Calculated properties

## 4H-SiC (P6₃mc), complex formed by a vanadium dopant on a silicon site and interstitial carbon, 4H polytype, charge 0, spin 1/2, on the quasi-cubic site of Si, about Cs symmetry, nucleus: Si with 4 C at 1.84 to 1.90 Å, 3.13 Å from the atom with the most spin, mean of 2 alike
HSE06 hybrid DFT results
site spin magnetisation (Voronoi-cell integration): 0.003 electrons
site-projected net spin of s character (PAW sphere): 0.002 electrons
atomic p spin population ρ_p (PAW sphere): 0.002 electrons

## AlN, Mo(Al), charge +2, spin 1/2, about Cs symmetry, nucleus: Mo with 4 N at 1.88 to 1.95 Å, part of the defect and with the most spin
r²SCAN on HSE06 geometries results
site spin magnetisation (Voronoi-cell integration): 0.749 electrons

## A-La₂O₃, F(O)-V(O) pair, charge -2, spin 3/2, on the O site with 6 La at a mean 2.73 Å and the O site with 4 La at a mean 2.39 Å, about Cs symmetry, nucleus: La with 5 O at 2.35 to 3.02 Å and 1 F at 2.91 Å, with the most spin, mean of 2 alike
HSE06 hybrid DFT results
remark: the ground state is unsure
site spin magnetisation (Voronoi-cell integration): 0.384 electrons
site-projected net spin of s character (PAW sphere): 0.005 electrons
atomic p spin population ρ_p (PAW sphere): 0.016 electrons
d-orbital spin population in the atom's PAW sphere: 0.133 electrons
f-electron spin density integrated over the atomic PAW sphere: 0.021 electrons

## monoclinic ZrO2 (P21/c), Ti on Zr's site next to a vacancy of O, charge -1, spin 1/2, on the O site with 3 Zr at a mean 2.09 Å, about C1 symmetry, nucleus: Ti with 6 O at 2.04 to 2.40 Å, part of the defect and with the most spin
PBEsol on HSE06 geometries results
site spin magnetisation (Voronoi-cell integration): 0.845 electrons

## ordered Hf₀.₅Zr₀.₅O₂ (Pc), Al(Hf)-C(O) pair, polar orthorhombic phase, Hf and Zr in alternate (001) planes, charge 0, spin 1/2, on the O site with 2 Hf and 1 Zr at a mean 2.11 Å, about C1 symmetry, nucleus: Hf with 7 O at 2.09 to 2.28 Å, 3.11 Å from the atom with the most spin
PBEsol on HSE06 geometries results
site spin magnetisation (Voronoi-cell integration): 0.009 electrons

## Si, Ag(Si), charge +1, spin 1, about Cs symmetry, nucleus: Si with 4 Si at 2.35 to 2.36 Å, 6.79 Å from the atom with the most spin, mean of 5 alike
PBEsol on HSE06 geometries results
remark: the ground state is unsure
site spin magnetisation (Voronoi-cell integration): 0.031 electrons

## C (Fd-3m), Fe on C's site, charge -1, spin 1/2, about C3v symmetry, nucleus: Fe with 4 C at 1.75 Å, part of the defect and with the most spin
HSE06 hybrid DFT results
site spin magnetisation (Voronoi-cell integration): 0.691 electrons
site-projected net spin of s character (PAW sphere): 0.006 electrons
atomic p spin population ρ_p (PAW sphere): 0.077 electrons
d-orbital spin population in the atom's PAW sphere: 0.588 electrons

## zinc-blende GaP (F-43m), Si on Ga's site next to interstitial H, charge +1, spin 1/2, about C3v symmetry, nucleus: Si with 1 H at 1.63 Å and 3 P at 2.24 Å, part of the defect, 3.25 Å from the atom with the most spin
PBEsol on HSE06 geometries results
remark: this charge is never the stable one
site spin magnetisation (Voronoi-cell integration): 0.197 electrons

## cassiterite (SnO₂), Cu(Sn), charge 0, spin 3/2, about C2v symmetry, nucleus: Sn with 6 O at 2.05 to 2.08 Å, 3.58 Å from the atom with the most spin, mean of 2 alike
DD-PBE0 on HSE06 geometries results
remark: the ground state is unsure
site spin magnetisation (Voronoi-cell integration): 0.001 electrons

## InP, Pt(In), charge +1, spin 1, about Cs symmetry, nucleus: In with 4 P at 2.55 to 2.60 Å, 4.15 Å from the atom with the most spin, mean of 2 alike
r²SCAN on HSE06 geometries results
remark: the ground state is unsure
site spin magnetisation (Voronoi-cell integration): 0.019 electrons

## GaAs, Mg(Ga)-Hᵢ pair, charge -1, spin 1/2, about Cs symmetry, nucleus: Ga with 4 As at 2.46 to 2.57 Å, 4.21 Å from the atom with the most spin
DD-PBE0 on HSE06 geometries results
remark: this charge is never the stable one; not fully relaxed
site spin magnetisation (Voronoi-cell integration): 0.188 electrons

## β-Si₃N₄, Tc(Si), charge -2, spin 1/2, about C1 symmetry, nucleus: Si with 4 N at 1.64 to 1.77 Å, 3.03 Å from the atom with the most spin
PBEsol on HSE06 geometries results
site spin magnetisation (Voronoi-cell integration): 0.019 electrons